1. CsSbTeO6 (space group Imma): r²SCANh enthalpy of formation -1.52 eV per atom
2. Sn2Sc4C (space group I4/mmm): r2SCAN enthalpy of formation -0.85 eV per atom
3. MgGa2GeN4 (space group Pmn21): r2SCAN enthalpy of formation -0.69 eV per atom
4. Nb2VC2 (space group R-3m): r2SCAN enthalpy of formation -0.56 eV per atom
5. Al4CoLa (space group Pmma): r2SCAN enthalpy of formation -0.50 eV per atom
6. MgSrBaAs2 (space group Cmc21): r²SCAN+rVV10 enthalpy of formation -1.30 eV per atom
7. GaTiGe (space group Cmcm): r2SCAN enthalpy of formation -0.45 eV per atom
8. MnKCl3 (space group Pnma): r²SCAN+rVV10 enthalpy of formation -1.96 eV per atom [experiment: MnKCl3 (phase not stated): formation enthalpy = -223.4 kcal/mol (298 K, solution calorimetry)]
9. UNa2Se3 (space group C2/m): r²SCAN+U enthalpy of formation -1.52 eV per atom
10. Nb3Ca2RbO10 (space group P4/mmm): r2SCAN enthalpy of formation -3.01 eV per atom
11. FeTi2P3O12 (space group R-3c): r²SCAN+U enthalpy of formation -2.68 eV per atom
12. Zn2GeSe4 (space group I-4): r²SCAN+rVV10 enthalpy of formation -0.60 eV per atom
13. InSbSe (space group C2/m): r2SCAN enthalpy of formation -0.33 eV per atom
14. HfCd2O4 (space group C2/m): r2SCAN enthalpy of formation -2.25 eV per atom
15. Ti3Ni3Li4Sb2O16 (space group C2): r²SCAN+U enthalpy of formation -2.27 eV per atom
16. Lu2Ba3O5Te (space group P4/mmm): r2SCAN enthalpy of formation -3.19 eV per atom
17. AlTi2O5 (space group Cmcm): r²SCAN+U enthalpy of formation -3.25 eV per atom
18. Zn4Ag8Nd (space group I4/mmm): r2SCAN enthalpy of formation -0.16 eV per atom
19. Ga2Co3Mn3 (space group P-4m2): r2SCAN enthalpy of formation -0.25 eV per atom
20. FeSbO4 (space group I41md): r²SCAN+U enthalpy of formation -1.69 eV per atom
21. ZnCdTeS (space group R3m): HSE06+D3 enthalpy of formation -0.65 eV per atom
22. SrMg2N2 (space group P-3m1): r²SCANh enthalpy of formation -0.86 eV per atom
23. GaCuTe2 (space group P-4m2): HSE06 enthalpy of formation -0.42 eV per atom [experiment: GaCuTe2 (I-42d): formation enthalpy = -168.2 kJ/mol]
24. TaBO4 (space group I41/amd): r2SCAN enthalpy of formation -2.93 eV per atom